First-principles data

compound	symmetry	case	theory	result
Sr2HfPtO6	#12	(001) plane strained biaxially by +3%	DFT (PBEsol)	V/N 13.2 Å^3/atom
ordered Hg0.4Zn0.6S0.8Se0.2	#160	-	DFT (PBEsol)	calculated lowest direct band-gap energy E_dir 0.303 eV
Mg2La2Sb2N	#139	-	PET-OMAD-S (machine-learned potential)	Hill-averaged shear modulus G_H 21.05 GPa; E_VRH 56.89 GPa; stiffness matrix element C11 97.16 GPa; stiffness matrix element C12 67.41 GPa; stiffness matrix element C13 30.27 GPa; stiffness matrix element C33 123.3 GPa
V5Al	#65	-	PET-OMat-S (machine-learned potential)	lowest ω_opt(Γ) (< 0 if imaginary) 141.1 cm⁻¹